At the PBEsol ΔSCF on r²SCAN+rVV10 geometries level, an O atom (bonded to C and Si, and to Zr of the surface; accepting an H bond from O; one of 3 alike) of intact adsorbed Si(nPr)(OMe)3 on hydroxylated monoclinic ZrO2(-111), with 4.5 bridging OH per nm² (coverage 0.75 per nm²) (remark: its lab check passed, but had no case like this; a bond of the surface opens) shows a core-level O 1s binding energy (from the vacuum level of the adsorbate-free surface, calibrated to one measured line) of 537.48 eV and a core-level O 1s binding-energy shift (relative to the substrate's own line) of 2.65 eV.

According to DFT (r2SCAN), near-interfacial V_O defect with one H atom added, a-ZrO2 on a-Al2O3 (at a depth of 1.9 Å in amorphous Al2O3 from interface 1) (remark: one site in one model; shallow levels aren't counted; the passivant doesn't stay bonded at the defect; includes a wider rearrangement of the stack) has a stable charge with the Fermi level at the VBM of amorphous ZrO2 of 3 e and a stable charge with the Fermi level at the CBM of amorphous ZrO2 of 1 e.